Simulation summary

DFT (r2SCAN) run on beta-Si₃N₄, As_N center, charge +2, on the N site with 3 Si at 1.73 Å, atom: N with 3 Si at 1.89 Å and 1 As at 2.05 Å, 2.0 Å from the defect finished: Bader charge of N (ground state) = -2.03 e, change in the Bader charge of N (from the perfect crystal) = 0.28 e
LAK + Landauer transport run on Ta at the Σ11 (113)[1-10] symmetric tilt grain boundary in fcc Cu, substituting for Cu, 4.72 solute atoms per nm² (remark: the same calculation in r2SCAN missed its lab check on pure metals' clean boundaries; may not be converged) finished: specific resistance added to the clean boundary's = 0.87 fΩ m², specific resistance = 0.937 fΩ m², mean electron reflection probability = 51.5 %, Landauer conductance per area = 0.5495 ×10¹⁵ S/m²